compound & space group & case & functional & work function [eV] \\
\hline
WIr & P4/mmm, No. 123 & (110) surface, 5.8 Å thick layer & LDA & 5.10 \\